Calculations on the (10-10) Ga3As2Sb surface in P31m (12.3 Å thick film) with DFT (LDA) (remark: doubtful: it includes the strain energy of another functional's geometry) yield a specific surface energy of 0.61 J/m².
With hybrid DFT (HSE06), we obtain for the (100) surface of AgCuSn in I4/mmm (8.2 Å film) (remark: doubtful: it includes the strain energy of another functional's geometry) a specific surface energy of 0.72 J/m².